crystal  system  theory  remark  Zn 1s binding energy shift in the initial-state approximation, relative to the Zn mean in the pristine film [eV]  initial-state Zn 1s core-level shift (CLS) from the same atom's binding energy in the pristine structure [eV]
InGaZnO$_{4}$ (amorphous, low density, 5.24 g/cm³)  Zn atom (bonded to 4 O; 3.65 Å from the defect) at interstitial H (charge -1; as a hydroxyl; nearest metals Ga at 2.5 Å, In at 2.6 Å, Zn at 2.8 Å, In at 3.0 Å and In at 3.1 Å)  r2SCAN  not checked against measurements; a learned potential made the glass; metals trap two of the electrons, and in HSE06 such forms are almost never as stable as charge +1; without the cell's charged background, about 0.2 eV higher per unit of positive charge; with the core hole its sign may differ  -0.21  0.24